Calculated properties

N(O) substitutional point defect at the 180° domain wall with (010) wall plane in FE orthorhombic Pca2_1 HfO2, with the tetragonal pattern kept and the polar layers in register, at +1% biaxial strain across the polar axis, charge -1, defect at (0.25, 0.75, 0.25) of the non-polar parent's cell, 3-fold O site, one defect per 53 Å² of wall; PBEsol on r2SCAN+rVV10 geometries (remark: not checked against measurements; uncorrected for its images' field, which can attract the wall); binding energy to the wall (positive if they attract) 0.104 eV; size of its energy difference between the two domains 0.001 eV